formula & symmetry & system & theory & remark & result \\
\hline
h-BN & P63/mmc & C on N's site next to Mg on B's site, at the measured lattice, charge +1, spin 1/2, about Cs symmetry, nucleus: B with 3 N at 1.44 to 1.45 Å, 1.44 Å from the atom with the most spin, mean of 2 alike & HSE & in a test radical the isotropic part was over 25% off the all-electron value & ¹¹B Fermi contact term A_iso -8.94 MHz; ¹¹B anisotropic hyperfine constant b (A∥ = a + 2b) 3.52 MHz \\
gaseous Ti(C2H5)3F & - & - & ωB97X-D3(BJ) & - & total dipole moment 1.81 D \\
cubic BAs & F-43m & Sb on B's site, in its lowest form at each charge & HSE & not checked against measurements & ε(+1/0) − E_VBM at ΔV/V = -1.5% (hydrostatic) 1.310 eV; ε(+1/0) − E_VBM at ΔV/V = +1.5% (hydrostatic) 1.324 eV; thermodynamic transition level +1/0 above the valence band edge for -2% biaxial strain on (001), in the most stable defect orientation 1.176 eV; thermodynamic transition level +1/0 above the valence band edge for +2% biaxial strain on (001), in the most stable defect orientation 1.112 eV; defect level E(+1/0) − E_v in the most stable orientation, uniaxially stressed along [110] to -1% strain 1.220 eV; defect level E(+1/0) − E_v in the most stable orientation, uniaxially stressed along [110] to +1% strain 1.250 eV \\
Au on Si's site near the interface of pseudomorphic Si0.75Ge0.25 on Si(001) & - & 2.0 Å deep on the Si side of interface 1, 4 Si bonds at the site & TASK & one site in one model; one charge is only metastable & defect transition level (+2/+1) above E_V of Si0.75Ge0.25 -0.39 eV; defect transition level (+1/0) above E_V of Si0.75Ge0.25 -0.05 eV; defect transition level (-1/-2) above E_V of Si0.75Ge0.25 0.82 eV \\
MgZn3Se4 & P-43m, cubic & arsenic at the magnesium position, ordered alloy & DD-RSH-CAM & - & acceptor ionization energy (0/1-) 2.75 eV; (0/1-) level's depth below the conduction band minimum 0.62 eV \\
polar Pca2₁ phase of HfO2 with 12.5 cat.% Ho and compensating vacancies on 3.12% of O sites & - & fully relaxed, one Hf28Ho4O62 SQS, uniform switching through the tetragonal P4_2/nmc structure & r²SCAN+rVV10 & 4f levels left out & volume per cation site at the transition state 33.71 Å3; computed bandgap energy (at the transition state) 4.49 eV \\
amorphous oxide with a metal composition of In:Ga:Zn = 3:2:1 & - & O atom (bonded to 3 In; 3.09 Å from the defect) at interstitial H (charge +1; as a hydroxyl; nearest metals Ga at 2.4 Å, In at 2.6 Å, Ga at 2.7 Å, Ga at 2.7 Å and In at 3.2 Å) & HSE06 on r²SCAN geometries & such values missed their lab check; a learned potential made the glass & NQCC C_Q for ¹⁷O 5.90 MHz \\
AlN(0001) slab with three F adatoms per four first-layer Al atoms & - & Si atom (bonded to 4 Cl, and to F of the surface) of intact adsorbed SiCl4, at a coverage of 1.00/nm² & PBEsol ΔSCF on r²SCAN+rVV10 geometries & its lab check passed, but had no case like this; the slab has an unscreened polarization field; the slab's own field lowers the top's lines by roughly 0.55 eV against the substrate's; at best metastable, as a reacted form is lower; a bond of the surface opens & binding energy E_b of the silicon 2p3/2 level with respect to the vacuum level of the surface without adsorbates (calibrated to one measured line) 110.79 eV \\
oxygen at an interstitial site near the junction of orthorhombic-phase HfO2(100) and amorphous SiO2 & - & 0.1 Å into the orthorhombic HfO2 from interface 1, bonded to 1 Hf + 1 O at charge +1, bonded to 1 Hf + 1 Si at charge -2 & HSE & one site in one model; a metastable level; this method missed its lab check; includes rebonding & ΔQ (0/-1) 14.2 amu^½ Å \\
amorphous In-Zn-O with In:Zn = 5:1 & - & O atom (bonded to 3 In at 2.05 to 2.18 Å), quenched, defect-free, sample ID 4 & HSE06 on r²SCAN geometries & such values missed their lab check; a learned potential made the glass & NQCC C_Q for ¹⁷O 6.20 MHz \\
amorphous Ga-Zn oxide (Ga:Zn = 1:2) & - & O atom (of a hydroxyl; neighbours Ga at 1.85 Å (which has 4 O), Zn at 2.00 Å (4 O), Zn at 2.32 Å (5 O); H at 1.002 Å; 1.0 Å from the defect) at interstitial H (charge +1; as a hydroxyl; nearest metals Zn at 2.2 Å, Ga at 2.5 Å, Zn at 2.5 Å, Zn at 2.9 Å and Ga at 3.0 Å), 1 eV broadening, energy scale calibrated to ZnO's measured peak & r²SCAN with half a core hole & not checked against measurements; a learned potential made the glass & O K-edge XANES peak height (absolute cross section, peak 1 of 2) 1.41 Mb; maximum cross-section σ_max of O K-edge absorption peak 2 of 2 1.32 Mb \\
subsurface interstitial C under the Si/Ti-terminated C54-TiSi2(131) surface & - & axes a < b < c, 1.4 C atoms/nm², most stable site up to 2.15 Å deep & rev-vdW-DF2 & a host atom moved far off its site & maximum host-atom displacement Δr_max 1.40 Å; host deformation energy 1.39 eV \\
amorphous In-Ga-Zn oxide (In:Ga:Zn = 1:1:2) & - & O atom (bonded to 1 Ga and 2 Zn; 2.81 Å from the defect) at interstitial H (charge -1; as H on metal; nearest metals Zn at 1.6 Å, Ga at 1.8 Å, Zn at 2.9 Å, Ga at 3.0 Å and Ga at 3.3 Å) & r²SCAN & such values missed their lab check; a learned potential made the glass; usually not the lowest form at this charge; includes a lasting rearrangement of the glass & NQCC C_Q for ¹⁷O 4.25 MHz; asymmetry parameter η of the electric field gradient tensor 0.53 \\
Si occupying one C site near the interface between (11-20)-oriented 4H-SiC and its SiO2 overlayer & - & 0.5 Å into the 4H-SiC from interface 1, at a site bonded to 4 Si, Fermi level at the VBM of 4H-SiC, against Si and graphite & r²SCAN & one site in one model; not checked against measurements & formation energy (q = +2) 2.87 eV; formation energy (q = 0) 3.66 eV \\
F⁻-induced Ge-H bond rupture in the GeH2(SiH3)-H cluster of SiGe, with NH4⁺, in water & - & 3 additional explicit water molecules, 1 M preassociated etchant, direct pathway without adduct formation & r²SCAN-D4/SMD//B3LYP-D4 & this method missed its lab check; ωB97M-V's barriers for Ge and SiGe are far above those from measured etch rates & Δ‡G at 25 °C (greatest increase from the reactants or any preceding local minimum) 129.6 kJ mol⁻¹; log10 of the reaction rate per bond in 1/s from the Eyring equation at 25 °C with the preassociated etchant complex at 1 M -9.9 \\
TaB2 & P6/mmm & Fe on B's site & r²SCAN & not checked against measurements; the ideal crystal is unstable in this method & dissolution energy of Fe with elemental bulk Fe and B as reference states 0.53 eV \\